crystal & symmetry & case & functional & result \\
\hline
Ca2CdNi2 & Immm & - & HSE06 & DOS near EF (about ±0.2 eV) 0.390 states/eV per atom \\
YTaN₂ & P6₃/mmc & - & HSE06 & mean atomic volume 11.9 Å³/atom \\
V5Mg & Cmmm & on the lattice of V5Al & HSE06 & calculated band-gap energy 0.00 eV \\
KLiSe & P-6m2 & on the lattice of KLiS & G0W0+BSE & refractive index at 589 nm including excitonic effects 2.045 \\